First-principles data

Within r2SCAN meta-GGA, CrIr2 [Pnma, No. 62] is found to have a states at the Fermi level per eV per atom of its element (Cr 3d) of 0.38 and a states at the Fermi level per eV per atom of its element (Ir 5d) of 0.37.
Al8Hf3W [R3m, No. 160] was studied in r2SCAN meta-GGA, where its states at the Fermi level per eV per atom of its element (Hf 5d) equals 0.69, its states at the Fermi level per eV per atom of its element (W 5d) equals 0.88 and its states at the Fermi level per eV per atom of its element (Al 3p) equals 0.11.
Within r2SCAN+U+rVV10, BrCl2CrTl [P4/mmm, No. 123] is found to have a states at the Fermi level per eV per atom of its element (Tl 6s) of 0.00, a states at the Fermi level per eV per atom of its element (Tl 6p) of 0.002, a states at the Fermi level per eV per atom of its element (Cr 3d) of 0.57, a states at the Fermi level per eV per atom of its element (Br 4p) of 0.065 and a states at the Fermi level per eV per atom of its element (Cl 3p) of 0.047.
Within r2SCAN meta-GGA, ScNbRu2 [P4/mmm] is found to have a states at the Fermi level per eV per atom of its element (Sc 3d) of 0.16, a states at the Fermi level per eV per atom of its element (Nb 4d) of 0.29 and a states at the Fermi level per eV per atom of its element (Ru 4d) of 0.18.